hexagonal Tm2In in P63/mmc, hexagonal, at 3 gigapascals; HISS (remark: doubtful: the cells may be in different spin or electronic states, so their differences needn't come from the stated change); density of states within about 0.2 eV of the Fermi level 0.541 states/eV per atom; spin polarisation near the Fermi level -34.69 %; largest spin moment on one atom 1.141 μB
orthorhombic TiTaW2 in Pmmm, orthorhombic; LDA; density of states within about 0.2 eV of the Fermi level 1.189 states/eV per atom; mean Fermi velocity 4.635 10⁵ m/s
rhombohedral BaSrCuZn in R3m, rhombohedral; r2SCAN; density of states within about 0.2 eV of the Fermi level 0.832 states/eV per atom; Drude plasma energy (mean over directions) 3.631 eV; Drude plasma energy (in the basal plane) 3.805 eV; Drude plasma energy (along c) 3.254 eV; resistivity times mean free path, ρλ (mean over directions) 18.45 10⁻¹⁶ Ω m²; resistivity times mean free path, ρλ (in the basal plane) 16.88 10⁻¹⁶ Ω m²
tetragonal Hf2MoRu in P4/mmm, tetragonal; LAK; density of states within about 0.2 eV of the Fermi level 1.003 states/eV per atom; mean Fermi velocity 4.500 10⁵ m/s